Crystal, Space group, Theory, Remark, Result
orthorhombic TiGe₂O₆, Pbcn, r2SCAN+U, -, heat of formation -2.4 eV per atom
monoclinic Zn₁₁CoMo₁₂O₄₈, C2, r2SCAN+U, -, cell volume per atom 35 Å³ per atom
monoclinic SnPO₃Cl₃, C2/m, r²SCAN, the crystal is unstable, O₂ release energy 5.21 eV per molecule
trigonal CuFeScIrO₅, P3m1, r²SCAN, -, mass density 6.88 g/cc; cohesive energy 5.53 eV per atom
triclinic Cu₂PF, P1, r2SCAN+rVV10, -, mass density 5.55 g/cc; formation energy ΔE_cp relative to the most competing phases 72 meV/atom; cohesive energy 4.02 eV per atom; D(E_F) 0.26 per eV per atom
tetragonal TiTcO₄, I4₁md, r2SCAN+U, -, mass density 5.38 g/cc; formation energy ΔE_cp relative to the most competing phases 8 meV/atom
tetragonal Fe₁₄CoGaGe₄, I-4, r²SCAN, -, total magnetic moment per atom 1.8 μB/atom
KSbO2, C2/c, r2SCAN+rVV10, -, cell volume per atom 18 Å³ per atom